DFT results

We ran ωB97X-D3(BJ) on gas-phase ligand exchange between RuOF₄ and SiH₂I₂ to form RuOF₃I and SiH₂FI and found that its Ru-I distance (new bond in the first product) is 2.52 Å, its Ru-I Mayer bond order (new bond in the first product) is 1.15, its Hirshfeld charge on the Ru in the first product is 0.83 e, its Si-F distance (new bond in the second product) is 1.60 Å, its Si-F Mayer bond order (new bond in the second product) is 1.11 and its Hirshfeld charge on the Si in the second product is 0.39 e.